Crystal; Space group; Case; Theory; Result
In3GaAs4; I4/mmm; biaxial ε_∥ = +1.6%, (001) plane; hybrid DFT (HSE06); density of states within about 0.2 eV of the Fermi level 0.533 states/eV per atom
ZrPdAuIn; F-43m; -; DFT (LDA); "density of states within about 0.2 eV of the Fermi level 0.450 states/eV per atom; mean Fermi velocity 5.776 10⁵ m/s"
In2PSb; P-4m2; external pressure of 6 GPa; DFT (PBEsol); "density of states within about 0.2 eV of the Fermi level 0.367 states/eV per atom; mean Fermi velocity 10.27 10⁵ m/s"
Mo6RhPd; Pm-3; -; DFT (r2SCAN); "density of states within about 0.2 eV of the Fermi level 1.153 states/eV per atom; shear modulus (Hill average) 84.96 GPa; Young's modulus (Hill average) 230.6 GPa; elastic constant C11 490.6 GPa; elastic constant C12 158.6 GPa; elastic constant C44 52.36 GPa"